Simulation summary

formula & space group & system & functional & result & observed \\
\hline
HfCl2F2 & I4/mmm & - & DFT-r2SCAN & ρ 3.81 g cm⁻³; E_hull (compound itself excluded from the hull) 71 meV/atom; atomization energy per atom 5.17 eV per atom & - \\
Na2SnCl6 & P312 & - & DFT-r2SCAN & ρ 2.63 g cm⁻³; E_hull (compound itself excluded from the hull) 17 meV/atom; atomization energy per atom 3.05 eV per atom & - \\
CaYPb & I4/mmm & - & DFT-PBE & ρ 5.75 g cm⁻³; atomization energy per atom 3.49 eV per atom; total density of states (TDOS) at EF 0.46 per eV per atom & - \\
ThSiTe & Pmma & no spin & DFT-r2SCAN & ρ 7.85 g cm⁻³; atomization energy per atom 5.31 eV per atom; total density of states (TDOS) at EF 0.127 per eV per atom & ThSiTe (tetragonal, P4/nmm): density 7.97 g/cm³ (powder, directly measured) \\
KBa4Au5 & Cmcm & - & DFT-PBE & ρ 7.64 g cm⁻³; atomization energy per atom 3.03 eV per atom; total density of states (TDOS) at EF 0.68 per eV per atom & - \\
Lu5Pt2Ga & I4/mcm & - & DFT-r2SCAN & ρ 12.05 g cm⁻³; E_hull (compound itself excluded from the hull) 48 meV/atom; atomization energy per atom 5.39 eV per atom; total density of states (TDOS) at EF 0.98 per eV per atom & - \\
KLi3O2 & P-3m1 & - & r²SCAN+rVV10 & ρ 2.48 g cm⁻³; E_hull (compound itself excluded from the hull) 90 meV/atom; atomization energy per atom 3.63 eV per atom & - \\
Ra2P2O7 & Pnma & - & DFT-r2SCAN & ρ 5.36 g cm⁻³; E_hull (compound itself excluded from the hull) -27 meV/atom; atomization energy per atom 5.65 eV per atom & - \\